First-principles data

With ωB97M-V/SMD//B3LYP-D4 with no outer waters, we obtain for [Cd(C6H6O7)(H2O)3]⁰(aq) (distorted octahedral, singlet, ligand bound by 1 alcohol OH and 2 carboxyl O, protonated at carboxyl O and coordinated alcohol O; ligand, in any protonation state: citrate) a lowest Wiberg bond order from Cd to the ligand's carboxyl O of 0.11, a highest Wiberg bond order from Cd to the ligand's carboxyl O of 0.13, a Wiberg bond order from Cd to the ligand's alcohol OH of 0.08 and a Wiberg bond order from Cd to water of 0.11.